Q: What does r2SCAN+rVV10 give for In₀.₇₂Mg₀.₂₈O₁.₃₆ glass (remark: a learned potential made the glass; this method failed its lab check; its conductivities tend to be low)?
A: The Allen–Feldman thermal conductivity κAF at 300 K is 0.808 W/m·K and the thermal diffusivity α at 300 K is 0.320 mm²/s.

Task: estimate the r2SCAN+rVV10 result for Ta₀.₇₇Y₀.₂₃Ox glass (remark: a learned potential made the glass; this method failed its lab check; its conductivities tend to be low).
Answer: Allen–Feldman thermal conductivity κAF at 300 K 0.724 W/m·K and thermal diffusivity α at 300 K 0.312 mm²/s

Task: estimate the r2SCAN+rVV10 result for silicon oxynitride glass (SiO₁.₃₁N₀.₄₆) (remark: a learned potential made the glass; the cells have voids; this method failed its lab check; its conductivities tend to be low).
Answer: Allen–Feldman thermal conductivity κAF at 300 K 0.948 W/m·K and thermal diffusivity α at 300 K 0.543 mm²/s

Q: What does r2SCAN+rVV10 give for amorphous C58Si32B10 at 2.629 g/cm³ (remark: a learned potential made the glass; this method failed its lab check; its conductivities tend to be low)?
A: The Allen–Feldman thermal conductivity κAF at 300 K is 1.29 W/m·K and the thermal diffusivity α at 300 K is 0.617 mm²/s.

Q: What does r2SCAN+rVV10 give for amorphous As42S58 (remark: a learned potential made the glass; this method failed its lab check; its conductivities tend to be low)?
A: The Allen–Feldman thermal conductivity κAF at 300 K is 0.182 W/m·K and the thermal diffusivity α at 300 K is 0.127 mm²/s.

Q: What does r2SCAN+rVV10 give for amorphous Sb20Ag15Ge15Se50 (remark: a learned potential made the glass; this method failed its lab check; its conductivities tend to be low)?
A: The Allen–Feldman thermal conductivity κAF at 300 K is 0.182 W/m·K and the thermal diffusivity α at 300 K is 0.122 mm²/s.

Task: estimate the r2SCAN+rVV10 result for Si₀.₇₄P₀.₂₆O₂.₁₃ glass (remark: a learned potential made the glass; the cells have voids; this method failed its lab check; its conductivities tend to be low).
Answer: Allen–Feldman thermal conductivity κAF at 300 K 0.823 W/m·K and thermal diffusivity α at 300 K 0.488 mm²/s

Q: What does r2SCAN+rVV10 give for Al₀.₅Sc₀.₅Ox glass (remark: a learned potential made the glass; this method failed its lab check; its conductivities tend to be low)?
A: The Allen–Feldman thermal conductivity κAF at 300 K is 1.34 W/m·K and the thermal diffusivity α at 300 K is 0.533 mm²/s.

Q: What does r2SCAN+rVV10 give for amorphous Ge33Se53Te14 (remark: a learned potential made the glass; this method failed its lab check; its conductivities tend to be low)?
A: The Allen–Feldman thermal conductivity κAF at 300 K is 0.147 W/m·K and the thermal diffusivity α at 300 K is 0.116 mm²/s.

Q: What does r2SCAN+rVV10 give for amorphous Si85Al15 oxynitride with 52% N (remark: a learned potential made the glass; this method failed its lab check; its conductivities tend to be low)?
A: The Allen–Feldman thermal conductivity κAF at 300 K is 1.25 W/m·K and the thermal diffusivity α at 300 K is 0.611 mm²/s.

Task: estimate the r2SCAN+rVV10 result for S₀.₄Ge₀.₃₅Sb₀.₂₅ glass (remark: a learned potential made the glass; this method failed its lab check; its conductivities tend to be low).
Answer: Allen–Feldman thermal conductivity κAF at 300 K 0.183 W/m·K and thermal diffusivity α at 300 K 0.126 mm²/s

Q: What does r2SCAN+rVV10 give for Zn₀.₆Ge₀.₂W₀.₂O₁.₆ glass (remark: a learned potential made the glass; this method failed its lab check; its conductivities tend to be low)?
A: The Allen–Feldman thermal conductivity κAF at 300 K is 0.633 W/m·K and the thermal diffusivity α at 300 K is 0.262 mm²/s.

Task: estimate the r2SCAN+rVV10 result for Ti₀.₅₇Ta₀.₂₃Pb₀.₁₂Si₀.₀₈O₁.₉₉ glass (remark: a learned potential made the glass; this method failed its lab check; its conductivities tend to be low).
Answer: Allen–Feldman thermal conductivity κAF at 300 K 0.847 W/m·K and thermal diffusivity α at 300 K 0.354 mm²/s

Task: estimate the r2SCAN+rVV10 result for amorphous Ba34Zr8Te58 oxide (remark: a learned potential made the glass; this method failed its lab check; its conductivities tend to be low).
Answer: Allen–Feldman thermal conductivity κAF at 300 K 0.394 W/m·K and thermal diffusivity α at 300 K 0.215 mm²/s

Q: What does r2SCAN+rVV10 give for Na₂O-K₂O-BaO-Al₂O₃-SiO₂-P₂O₅ glass (molar ratio 9.2:10.9:12.3:8.1:2.4:57.2) (remark: a learned potential made the glass; this method failed its lab check; its conductivities tend to be low)?
A: The Allen–Feldman thermal conductivity κAF at 300 K is 0.458 W/m·K and the thermal diffusivity α at 300 K is 0.246 mm²/s.

Task: estimate the r2SCAN+rVV10 result for S₀.₇₃Te₀.₂As₀.₀₇ glass (remark: a learned potential made the glass; this method failed its lab check; its conductivities tend to be low).
Answer: Allen–Feldman thermal conductivity κAF at 300 K 0.149 W/m·K and thermal diffusivity α at 300 K 0.113 mm²/s

Task: estimate the r2SCAN+rVV10 result for As₀.₃₉Te₀.₃₁Ge₀.₃ glass (remark: a learned potential made the glass; this method failed its lab check; its conductivities tend to be low).
Answer: Allen–Feldman thermal conductivity κAF at 300 K 0.156 W/m·K and thermal diffusivity α at 300 K 0.114 mm²/s

Task: estimate the r2SCAN+rVV10 result for aluminum lanthanum oxynitride glass (Al₀.₅₄La₀.₄₆O₁.₂₀₆N₀.₁₉₆) (remark: a learned potential made the glass; this method failed its lab check; its conductivities tend to be low).
Answer: Allen–Feldman thermal conductivity κAF at 300 K 0.776 W/m·K and thermal diffusivity α at 300 K 0.365 mm²/s

Q: What does r2SCAN+rVV10 give for Si₀.₄₇N₀.₄₃O₀.₁ glass (mass density 2.877 g cm⁻³) (remark: a learned potential made the glass; this method failed its lab check; its conductivities tend to be low)?
A: The Allen–Feldman thermal conductivity κAF at 300 K is 1.20 W/m·K and the thermal diffusivity α at 300 K is 0.592 mm²/s.

Task: estimate the r2SCAN+rVV10 result for Al₀.₃₈Hf₀.₃₂Sc₀.₁₆Ta₀.₁₄O₁.₈ glass (remark: a learned potential made the glass; this method failed its lab check; its conductivities tend to be low).
Answer: Allen–Feldman thermal conductivity κAF at 300 K 0.905 W/m·K and thermal diffusivity α at 300 K 0.363 mm²/s

Q: What does r2SCAN+rVV10 give for amorphous Ti46Ge33Ta21 oxide (remark: a learned potential made the glass; this method failed its lab check; its conductivities tend to be low)?
A: The Allen–Feldman thermal conductivity κAF at 300 K is 0.767 W/m·K and the thermal diffusivity α at 300 K is 0.345 mm²/s.

Task: estimate the r2SCAN+rVV10 result for Se₀.₅₇As₀.₂₆In₀.₁₇ glass (remark: a learned potential made the glass; this method failed its lab check; its conductivities tend to be low).
Answer: Allen–Feldman thermal conductivity κAF at 300 K 0.174 W/m·K and thermal diffusivity α at 300 K 0.123 mm²/s

Task: estimate the r2SCAN+rVV10 result for silicon-carbon-nitrogen glass (28 at.% Si, 54 at.% C and 18 at.% N, mass density 2.683 g cm⁻³) (remark: a learned potential made the glass; the alloy has partly unmixed; this method failed its lab check; its conductivities tend to be low).
Answer: Allen–Feldman thermal conductivity κAF at 300 K 1.32 W/m·K and thermal diffusivity α at 300 K 0.670 mm²/s

Task: estimate the r2SCAN+rVV10 result for Hf₀.₆Y₀.₃₄Nb₀.₀₆O₁.₈₆ glass (remark: a learned potential made the glass; this method failed its lab check; its conductivities tend to be low).
Answer: Allen–Feldman thermal conductivity κAF at 300 K 0.852 W/m·K and thermal diffusivity α at 300 K 0.341 mm²/s

Task: estimate the r2SCAN+rVV10 result for Sn₀.₃₇In₀.₃₁Si₀.₂₃Hf₀.₀₉O₁.₈₅ glass (remark: a learned potential made the glass; this method failed its lab check; its conductivities tend to be low).
Answer: Allen–Feldman thermal conductivity κAF at 300 K 0.687 W/m·K and thermal diffusivity α at 300 K 0.293 mm²/s

Q: What does r2SCAN+rVV10 give for aluminum oxynitride glass (AlO₀.₆₄₄N₀.₅₇₁) (remark: a learned potential made the glass; this method failed its lab check; its conductivities tend to be low)?
A: The Allen–Feldman thermal conductivity κAF at 300 K is 1.57 W/m·K and the thermal diffusivity α at 300 K is 0.655 mm²/s.

Task: estimate the r2SCAN+rVV10 result for amorphous Ge34Te42Se24 (remark: a learned potential made the glass; this method failed its lab check; its conductivities tend to be low).
Answer: Allen–Feldman thermal conductivity κAF at 300 K 0.135 W/m·K and thermal diffusivity α at 300 K 0.109 mm²/s

Task: estimate the r2SCAN+rVV10 result for La₀.₇₃Hf₀.₂₇O₁.₆₄ glass (remark: a learned potential made the glass; this method failed its lab check; its conductivities tend to be low).
Answer: Allen–Feldman thermal conductivity κAF at 300 K 0.731 W/m·K and thermal diffusivity α at 300 K 0.337 mm²/s

Q: What does r2SCAN+rVV10 give for SiNH glass (atomic ratio Si:N:H = 68:12:20, mass density 2.341 g cm⁻³) (remark: a learned potential made the glass; this method failed its lab check; its conductivities tend to be low)?
A: The Allen–Feldman thermal conductivity κAF at 300 K is 0.649 W/m·K and the thermal diffusivity α at 300 K is 0.355 mm²/s.

Task: estimate the r2SCAN+rVV10 result for Ga₀.₄₂Ge₀.₃W₀.₂In₀.₀₈O₁.₉₅ glass (remark: a learned potential made the glass; this method failed its lab check; its conductivities tend to be low).
Answer: Allen–Feldman thermal conductivity κAF at 300 K 0.544 W/m·K and thermal diffusivity α at 300 K 0.265 mm²/s

Task: estimate the r2SCAN+rVV10 result for amorphous Hf54Sc46 oxide (remark: a learned potential made the glass; this method failed its lab check; its conductivities tend to be low).
Answer: Allen–Feldman thermal conductivity κAF at 300 K 0.901 W/m·K and thermal diffusivity α at 300 K 0.347 mm²/s

Q: What does r2SCAN+rVV10 give for La₂O₃-B₂O₃-SiO₂-MgO glass (molar ratio 13:24:10:53) (remark: a learned potential made the glass; this method failed its lab check; its conductivities tend to be low)?
A: The Allen–Feldman thermal conductivity κAF at 300 K is 0.744 W/m·K and the thermal diffusivity α at 300 K is 0.331 mm²/s.